Computed values

free-standing (101) slab of tetragonal (P42/nmc) HfO<sub>2</sub> with 6 cation layers, indexed on a 3.6 × 3.6 × 5.2 Å cell, bare, doped with 1 Al for Hf and 1 interstitial H per 45 Å² cell, dopants in the outermost cation layer by one-shot HSE06 on r²SCAN+rVV10 orbitals and geometries (remark: not checked against measurements; includes the doped film's leaving its phase) -> solution energy (taking up corundum and H2O and giving off monoclinic HfO2) -1.437 eV per Al